Simulation summary

Formula & Case & Method & Largest lasting moment of a d shell in the paramagnet [μB] & Largest instantaneous moment of a d shell [μB] & Mass enhancement of the quasiparticles \\
\hline
Ta$_4$Co$_5$ & (100) film, around 12 Å thick, {110} surface in the parent cubic setting, substitutional Ru on the outermost Co sites & PBEsol+DMFT & 0.415 & 1.529 & 1.298 \\